DFT results

Ge3SeTe2 [P3m1], (11-20) facet, t_film = 8.2 Å by DFT (r2SCAN) => CBM depth below vacuum 4.1 eV
Ba2MgF6 [P-3m1], (10-10) facet, t_film = 19.9 Å by DFT (r2SCAN) => specific surface energy 0.7 J/m²
CrAlSe3 [P21/m] by r2SCAN+rVV10 => volume per atom 23 Å^3/atom
CoMnVS4 [Cm] by PBEsol+DMFT => maximum PM-phase persistent d-shell moment 1.002 Bohr magnetons, maximum instantaneous local moment of a d shell 2.060 Bohr magnetons, quasiparticle mass renormalization 2.110
CsRbInBr5 [Pmmm] by PET-MAD-S 1.6 (machine-learned potential) (remark: doubtful: the cell and its end members may not have kept one structure) => mixing enthalpy with respect to P4/mmm Cs2InBr5 and P4/mmm Rb2InBr5 0.061 meV/atom
Y3PbC [Pm-3m], germanium incorporated on the lead sublattice (Ge_Pb), 1 out of 8 by PET-MAD-S 1.6 (machine-learned potential) => ΔE_sub 0.2 eV
AuCu3Al2 [I41/amd] by PET-OMat-S (machine-learned potential) (remark: without LO-TO splitting) => highest Γ-point phonon frequency 308 cm⁻¹
ScRu6P4 [P-6m2], neutral ruthenium vacancy (V_Ru) (11-fold site), simulation box of 33 atoms by rMS-RPBEl => average DOS within approximately ±0.4 eV of the Fermi level 0.483 states/eV per atom